Calculated properties

tetragonal GaAgPdPt [P4mm, No. 99] by PET-OMat-S (machine-learned potential) → bulk modulus 139 GPa
orthorhombic FeBa₂O₃ [Immm, No. 71] by r²SCAN (remark: doubtful) → bulk modulus 88 GPa
InBAl2Sb4 [I-4] by PET-OMat-S (machine-learned potential) → bulk modulus 54 GPa
cubic TiWTa₂ [F4̄3m, No. 216] by EAM (force field) → bulk modulus 188 GPa
WGeSi [I4mm] by MACE-MPA-0 (machine-learned potential) → bulk modulus 214 GPa
orthorhombic Al₅PtMoNb [Pmm2, No. 25] by PBEsol → bulk modulus 157 GPa
hexagonal Zn₂PtSi [P6₃/mmc, No. 194] by PET-OMat-S (machine-learned potential) → bulk modulus 128 GPa
Pt4SnSi3S4 [P1] by PET-MAD-S 1.6 (machine-learned potential) → bulk modulus 141 GPa
SrAu2ZnGa [I-4m2] by PBEsol → bulk modulus 77 GPa
tetragonal AgIrHf₂ [P4/mmm, No. 123] by HSE06 → bulk modulus 173 GPa
cubic BiAgCaSr [F4̄3m, No. 216] by PBEsol → bulk modulus 39 GPa
HgGa4P4S [R3m] by PET-MAD-S 1.6 (machine-learned potential) → bulk modulus 74 GPa
trigonal ordered Mo₀.₅W₁.₅Ta [P3̄m1, No. 164] by PBEsol → bulk modulus 279 GPa
rhombohedral Y₂CS [R3m, No. 160] by PET-OMAD-S (machine-learned potential) → bulk modulus 102 GPa
Ge3PO4F3 [P1] by PBEsol → bulk modulus 10 GPa
tetragonal ordered Sr₀.₅Ca₀.₅Se₃ [P4̄, No. 81] by PBEsol → bulk modulus 43 GPa
monoclinic InYBr₆ [C2, No. 5] by rVV10 → bulk modulus 15 GPa
tetragonal PdCaSiN [P4/nmm, No. 129] by PET-OMAD-S (machine-learned potential) → bulk modulus 115 GPa
cubic SnTi₃C [Pm3̄m, No. 221] by r²SCAN → bulk modulus 158 GPa
ZrTi3Zn2N2 [Pm] by PET-OMat-S (machine-learned potential) → bulk modulus 123 GPa
orthorhombic Ga₅ZnMg₂ [Cmmm, No. 65] by PBEsol → bulk modulus 58 GPa
rhombohedral Al₃In₄Sb₄As₃ [R3m, No. 160] by MACE-MPA-0 (machine-learned potential) → bulk modulus 46 GPa
tetragonal Al₂GaTa [I4/mmm, No. 139] by PBEsol → bulk modulus 142 GPa
BeZnS2 [P3m1] by PBEsol → bulk modulus 86 GPa
orthorhombic PtRuMoTa [Ama2, No. 40] by SevenNet-0 (machine-learned potential) (remark: doubtful: the cell is unstable against strain in DFT) → bulk modulus 254 GPa
BaTa2Se6 [P-31m] by SevenNet-l3i5 (machine-learned potential) → bulk modulus 33 GPa
trigonal Cd₂PbSSe₂ [P3̄m1, No. 164] by PET-MAD-S 1.6 (machine-learned potential) → bulk modulus 63 GPa
trigonal Rh₂BaO₆ [P3̄1m, No. 162] by MACE-MPA-0 (machine-learned potential) → bulk modulus 81 GPa
hexagonal ZnTi₄C₂P [P6̄m2, No. 187] by PBEsol → bulk modulus 152 GPa
BaSrY4O8 [F-43m] by GAM → bulk modulus 101 GPa
orthorhombic HgCu₂GeSe₂Te₂ [Fmm2, No. 42] by PBEsol → bulk modulus 59 GPa
CdNbPd2 [P4/mmm] by SevenNet-0 (machine-learned potential) → bulk modulus 139 GPa